Computed values

DFT (r2SCAN) gives a (11-24)-oriented Ba2Zn2Sb2O surface (space group P63/mmc, #194) a surface energy γ of 0.66 J/m^2.

r2SCAN+U predicts that kusachiite (copper bismuthate) has a formation energy of -1.24 eV atom⁻¹.